Crystal; Space group; Theory; Remark; Mixing energy relative to Nb3Al and Nb3In in the Pm-3n structure [meV atom⁻¹]
Nb6AlIn; Pm-3, No. 200; GGA-PBEsol; doubtful: it includes the strain energy of another functional's geometry; 0.099